Computed values

| formula | symmetry | functional | result |
|---|---|---|---|
| thallium bismuth neptunium telluride (Tl<sub>3</sub>Bi<sub>2</sub>NpTe<sub>6</sub>) | C2/m | r²SCAN+rVV10 | mean Bader basin volume (Tl) 32.0 Å³; mean Bader basin volume (Bi) 26.9 Å³; mean Bader basin volume (Np) 24.3 Å³; mean Bader basin volume (Te) 41.4 Å³ |
| intermetallic NiPtZn<sub>3</sub>Sn<sub>2</sub> | P6<sub>3</sub>/mmc | r2SCAN meta-GGA | mean Bader basin volume (Ni) 13.9 Å³; mean Bader basin volume (Pt) 23.4 Å³; mean Bader basin volume (Zn) 13.8 Å³; mean Bader basin volume (Sn) 20.2 Å³ |
| scandium manganese carbide (Sc<sub>2</sub>Mn<sub>17</sub>C<sub>2</sub>) | C2/m | r2SCAN meta-GGA | mean Bader basin volume (Sc) 11.9 Å³; mean Bader basin volume (Mn) 14.4 Å³; mean Bader basin volume (C) 12.2 Å³ |
| manganese ruthenium oxide (MnRuO<sub>4</sub>) | I4<sub>1</sub>md | r²SCAN+U | mean Bader basin volume (Mn) 6.9 Å³; mean Bader basin volume (Ru) 10.3 Å³; mean Bader basin volume (O) 10.8 Å³ |